NiSnSb in Pmn2₁; MACE-MPA-0 (machine-learned potential) (remark: doubtful: it relaxed to a cell whose proportions differ from the given one's by over 8%); volume: 21 Å³ per atom
Ca₈BiAs₃O₂ in Amm2; DFT (r2SCAN); mean distance from As to its 9 nearest neighbours: 3.184 Å
Li2VGeO5 in P4/nmm, Mg substituting for Li, 25% Mg; HLE16; calculated widest gap near the Fermi level: 1.721 eV; calculated gap between filled and empty levels: 0.000 eV
NbVSi (001) in Pnma, film 15.7 angstroms in thickness; DFT-PBEsol; calculated band gap: 0.0 eV